Simulation summary

formula	case	theory	remark	result
amorphous InGaZnO4	one H2O molecule, at one cell's lowest site, centred 2.09 Å from the nearest atom of the undisturbed glass, closest contact H to O 1.45 Å, at rest	r2SCAN+rVV10	a learned potential made the glass; for the intact gas, which may also react with the glass	7th largest harmonic wavenumber of the guest species with the host immobilized 500 cm^-1; 8th largest harmonic wavenumber of the guest species with the host immobilized 310 cm^-1; 9th largest harmonic wavenumber of the guest species with the host immobilized 170 cm^-1
amorphous SiO₂ with a surface OH density of 4.1 nm⁻²	etch step (*O)3SiCl + HCl(g) → (*O)2SiCl2 + *OH (HCl breaking the Si-O back bond), at the Si that starts bonded to O at 1.61, O at 1.62, O at 1.64 and Cl at 2.04 Å, whose 1.64 Å bond breaks, 1.45 nm² cell	r2SCAN+rVV10	one patch of a glass that a learned potential made; one site of one small amorphous model; the reference surface relaxed to a lower form; the surface is metastable, as it has a lower form; charges from the smooth valence density	net Bader charge on the atoms originating from the gas at the transition state -0.02 e; total QTAIM charge of the gas-derived atoms with the reaction products adsorbed -0.06 e